ZrSi₃O₈ (space group P2/m) by GGA-PBEsol => average distance d_avg from Si to the 6 nearest atoms 1.813 angstrom
TiSi₃O₈ (space group Immm) by r²SCAN => average distance d_avg from Si to the 6 nearest atoms 1.800 angstrom